{"compound": "Bi2FeScO6", "space_group": "R3", "system": "using the Bi2FeAlO6 cell parameters", "method": "LDA+U", "net magnetic moment μ [μB per atom]": 0.50}
{"compound": "Fe4Co", "space_group": "Fmmm", "system": "shear strain of +2.25% between the [100] and [010] directions", "method": "GGA-PBEsol", "net magnetic moment μ [μB per atom]": 2.19}
{"compound": "B2 CoFe", "space_group": "Pm-3m", "method": "r²SCAN", "net magnetic moment μ [μB per atom]": 2.39, "lab value": "saturation moment per atom 2.4 μB (nearly complete atomic order)"}
{"compound": "YFe2O4", "space_group": "C2", "method": "r²SCAN", "net magnetic moment μ [μB per atom]": 0.00}